DFT results

DFT (r2SCAN) predicts that the N-for-O substitution in amorphous In-Ga oxide with 1 In to every 2 Ga (site: O, original neighbors: Ga 1.93 Å, Ga 1.95 Å, Ga 1.97 Å, In 2.15 Å, Fermi level: CBM, reference states: ½N2 and ½O2) (remark: a learned potential made the glass; not checked against measurements, and a related check on crystals missed; one site in one model; may include the glass's own relaxation) has an E^f (q = -1) of 4.15 eV. r2SCAN+rVV10 predicts that NH3 adsorbed on α-quartz SiO2(10-10) with 7.6 vicinal silanols per nm² (coverage 0.76 × 10¹⁴ cm⁻², molecular state) has a deformation energy of the surface of 0.34 eV, a deformation energy of the adsorbate of 0.00 eV, an interaction energy of the deformed adsorbate and surface of -1.09 eV, a nonlocal dispersion contribution to the adsorption energy of -0.10 eV, an adsorption-induced change in zero-point energy of 0.11 eV and a highest normal-mode wavenumber of the adsorbate in the harmonic approximation of 3594 1/cm. DFT (r2SCAN) predicts that an O atom (neighbours Ga at 1.89 Å (which has 4 O), In at 2.07 Å (5 O), In at 2.14 Å (4 O); 2.32 Å from the defect) at an O vacancy (charge +1; the missing O was bonded to 3 In and 1 Zn; nearest metals Zn at 1.8 Å, In at 2.0 Å, In at 2.3 Å, In at 2.5 Å and Ga at 3.6 Å) in InGaZnO4 with an amorphous structure (remark: not checked against measurements; a learned potential made the glass; this form is never the stable one in HSE06) has a Fermi contact coupling A_iso of ¹⁷O of -70.0 MHz, a smallest-magnitude ¹⁷O A-tensor principal component of -56.0 MHz, a ¹⁷O hyperfine coupling A_yy (intermediate-magnitude principal value) of -56.0 MHz and a ¹⁷O HFC tensor principal value of greatest magnitude of -97.0 MHz. DFT-LDA gives Al,Y-codoped t-HfO2 (P42/nmc) with 6.25% Al and 6.25% Y on the cation sublattice and 3.12% of O sites vacant for charge compensation (σ = 0, single SQS configuration, Hf28Al2Y2O62) (remark: not checked against measurements; the tetragonal cell is distorted, and is tetragonal only on average) a mean high-frequency relative permittivity of 4.96. rev-vdW-DF2 predicts that the dissociation of adsorbed HCO into adsorbed CO and H on Rh(211) (remark: this method missed its lab check) has an activation barrier relative to the adsorbed reactant of 0.09 eV. optB88-vdW//rev-vdW-DF2 predicts that adsorbed NH2NH on Mo(110) with preadsorbed O at 6.2 atoms/nm² (1.12 nm² of surface per periodic cell) (remark: the same calculation in rev-vdW-DF2 missed its lab check on clean surfaces) has a formation energy referenced to gas-phase NH3 and H2 of -0.49 eV and a ΔΔE_ads vs. clean surface (positive = weaker binding) of -0.09 eV. DFT (r2SCAN) gives an In atom (with a share of the trapped electrons; neighbours O at 2.19, 2.30, 2.31, 2.38 and 2.53 Å; nearest metal In at 3.03 Å; 1.86 Å from the defect) at an O vacancy (charge 0; the missing O was bonded to 4 In; nearest metals In at 1.9 Å, In at 2.1 Å, In at 2.2 Å, In at 2.6 Å and In at 3.6 Å) in amorphous In-Ga oxide (In:Ga = 2:1) (remark: such values missed their lab check, which had only other elements; a learned potential made the glass; it may ionize in a larger cell) a ¹¹⁵In NMR quadrupolar coupling parameter C_Q of 196 MHz and an electric field gradient asymmetry parameter of 0.52. transition-state theory on r2SCAN+rVV10 gives the reaction RuO4 → RuO3* + O* at a full inhibitor layer of hexafluoroacetylacetone (enol) (bound by Hhfac → C5HO2F6* + ½ H2; 2.5 per nm²) on bare (0001) face of ruthenium (A = 1.57 nm², P = 10 Pa) (remark: not checked against measurements; from a constrained structure, not a true saddle; other bonds change too; the rate leaves out the wait in a deeper state, so may be far too fast; the top may be a constrained point on the way into the layer; with estimated vibrations) a log10 of the rate constant of the reverse reaction in s⁻¹ at 250 °C of -31.1.